Calculated properties

Calculations on the aqueous-phase attack of the NH2O⁻ ion that cleaves the Si–N bond of Si(NHSiH3)2F-NHSiH3 (a cluster representing silicon nitride) (3 added explicit waters, c(etchant) = 1 mol/L, along the associative path) with PBE0-D3(BJ)/SMD//B3LYP-D4 (remark: this method missed its lab check) yield a free energy of the pre-reaction complex with respect to the isolated reactants at 25 °C of 12.2 kJ/mol, a G_rel of the 1st intermediate (adduct, T = 25 °C, referenced to separated reactants) of -12.8 kJ/mol, a Gibbs free energy of the second intermediate (adduct) relative to the separated reactants at 25 °C of 30.6 kJ/mol, a Gibbs free energy of TS3 (Si-N bond cleavage) relative to the separated reactants at 25 °C of 44.6 kJ/mol and a ΔG of the product complex vs. separated reactants (25 °C) of -42.8 kJ/mol.
With DFT-HSE06, we obtain for oxygen vacancy in amorphous mixed Ga–Zn oxide, metal ratio Ga:Zn = 1:1 (13-site average, 2 Ga + 1 Zn around O) (remark: a learned potential made the glass; not checked against measurements; the RPA puts such levels lower in energy) a transition level (+2/0) below E_c of 0.42 eV, a CTL (+2/0) depth from the CBM, including any downhill hop at each charge of 0.23 eV and a +2/0 transition level below the conduction band, with both charges kept at one site of 0.66 eV.
Calculations on an O atom (bonded to 1 In and 2 Ga; 3.04 Å from the defect) at an O vacancy holding one H (charge +1; as H on metal; the missing O was bonded to 1 In, 1 Ga and 1 Zn; nearest metals In at 1.7 Å, Ga at 2.1 Å, Zn at 2.2 Å, Zn at 2.8 Å and Ga at 3.0 Å) in amorphous InGaZnO4 (cooled at 3 K/ps) with DFT-r2SCAN (remark: such values missed their lab check; a learned potential made the glass) yield an electric quadrupole coupling constant C_Q of the O-17 nucleus of 4.63 MHz and a quadrupole asymmetry parameter η of 0.68.
With DFT-HSE06, we obtain for V_Si near the SiO2/Si0.75Ge0.25(001) interface (Si0.75Ge0.25 pseudomorphic to Si) (depth in Si0.75Ge0.25 = 3.3 Å relative to interface 2, first-shell neighbours 1×Ge, 3×Si) (remark: one site in one model; one charge is only metastable; the defect moves or rebonds away from this site; a nearby site is lower; a lower state of another sort isn't counted; this method missed its lab check) a thermodynamic charge transition level ε(0/-1) referenced to the Si0.75Ge0.25 valence band maximum of -0.05 eV, a depth of the (0/-1) level below the Si0.75Ge0.25 conduction band minimum of 0.96 eV, a 0/-1 CTL referenced to the VBM of amorphous SiO2 of 4.35 eV and a CTL (0/-1) depth below the a-SiO2 CBM of 3.12 eV.